Simulation summary

We ran rev-vdW-DF2//r2SCAN+rVV10 on SO2Cl2 on hydroxylated α-cristobalite SiO2(101) with 4.9 Q3 silanols per nm² (coverage 0.61 per nm², intact) (remark: the same calculation in r2SCAN+rVV10 missed its lab check) and found that its energy of adsorption, negative when adsorption is favorable is -0.40 eV.

We ran transition-state theory with Eckart tunneling on PW6B95-D3(BJ)//ωB97X-D3(BJ) on the silyl-transfer reaction ZnCl2 + SiH2Cl2 → Zn(SiHCl2)Cl + HCl in the gas phase (remark: not checked against measurements) and found that its base-10 logarithm of the limiting high-pressure rate constant k∞ in cm³ molecule⁻¹ s⁻¹ at 100 °C is -35.6, its base-10 logarithm of the limiting high-pressure rate constant k∞ in cm³ molecule⁻¹ s⁻¹ at 200 °C is -30.9, its base-10 logarithm of the limiting high-pressure rate constant k∞ in cm³ molecule⁻¹ s⁻¹ at 300 °C is -27.7 and its base-10 logarithm of the limiting high-pressure rate constant k∞ in cm³ molecule⁻¹ s⁻¹ at 400 °C is -25.5.

When SF4 on Si(100)(2×1) with a single OH and a single H on each dimer, the OH groups aligned on one side of the row (coverage 0.85 per nm², intact) is calculated with RPBE-D3//r2SCAN+rVV10 (remark: not checked against measurements; at best metastable, as a reacted form is lower in r2SCAN+rVV10), the energy of adsorption, negative when adsorption is favorable is -0.37 eV.

When a vacuum-separated ZrO2 (110) slab containing 4 cation planes and constructed from the tetragonal structure (space group P42/nmc) (indexed on a 3.6 × 3.6 × 5.2 Å cell, in-plane lattice relaxed, with areas as cut, bare, held to its symmetry) is calculated with HSE06 on r2SCAN+rVV10 geometries (remark: not checked against measurements), the bulk energy of the parent phase with respect to monoclinic P21/c bulk is 95.3 meV per cation.

When single Hf atom on freestanding 1T-PtSe2 monolayer with two Se vacancies at nearest sites on opposite faces (at its deepest site) is calculated with r2SCAN+rVV10 (remark: a lower state that displaces an atom of the sheet isn't counted), the distance from the sheet's mid-plane is 0.23 Å, the atoms-in-molecules (AIM) charge on Hf is 1.96 e, the Hirshfeld-partitioned spin magnetization on Hf is 0.00 Bohr magnetons, the net magnetic moment (spin) is 0 Bohr magnetons, the shortest Hf–Pt interatomic distance is 2.40 Å and the shortest Hf–Se interatomic distance is 2.66 Å.

When gaseous Ir(acac)(CO)2 (acac: acetylacetonate) is calculated with ωB97M-V//PBE0-D3(BJ), the ground-state 2S+1 is 1.

When an inhibitor layer of aniline (bound by aniline + OH* → C6H6N* + H2O) on a-HfO2 with an OH site density of 6.7 sites/nm² (1.19 nm² cell) is calculated with r2SCAN+rVV10 (remark: this method missed its lab check on layers' densities and losses; one patch of a glass that a learned potential made), the mean reaction energy of the molecules added between 0 and 0.8 per nm² is 0.23 eV, the mean reaction energy of the molecules added between 0.8 and 1.7 per nm² is 0.29 eV, the mean reaction energy of the molecules added between 1.7 and 2.5 per nm² is 0.33 eV and the mean reaction energy of the molecules added between 2.5 and 3.3 per nm² is 0.33 eV.

When gaseous Si(OEt)4⁺ (doublet, cation of: tetraethoxysilane (TEOS)) is calculated with ωB97X-D3(BJ), the Hirshfeld charge on Si is 0.59 e, the least positive Hirshfeld charge on one ethoxo ligand is -0.02 e, the most positive Hirshfeld charge on one ethoxo ligand is 0.45 e, the Si Hirshfeld spin population is 0.01, the lowest Hirshfeld spin population on one ethoxo ligand is 0.00 and the highest Hirshfeld spin population on one ethoxo ligand is 0.90.